First-principles data

r²SCAN gives the Li₂AuAlAs₂ (001) surface (Pna2₁, orthorhombic) a surface energy of 0.56 J/m².
r2SCAN+rVV10 gives ThCu₅Sn (Pnma, orthorhombic) a volume of 15.6 Å³ per atom.
r2SCAN+rVV10 gives NbNiTe₅ (Cmcm, orthorhombic) a formation energy of -0.38 eV per atom.
r²SCAN predicts that Ba₂Si₅N₈ (Pmn2₁, orthorhombic) (temperature: 300) has a share of the heat-carrying phonons' scattering that is by four-phonon collisions at 300 K by the Boltzmann equation in r2SCAN of 3.4 % and a free path beyond which half of the heat is carried at 300 K by the Boltzmann equation in r2SCAN of 89.4 nm.